{"formula": "CdZnSiGeAs₄", "sg": "I4̄", "xc": "LDA+U", "volume [Å³ per atom]": 22.5}